RhPt (space group R-3m) by GGA-PBEsol -> density of states within about 0.2 eV of the Fermi level 1.682 states/eV per atom, mean Fermi velocity 4.350 10⁵ m/s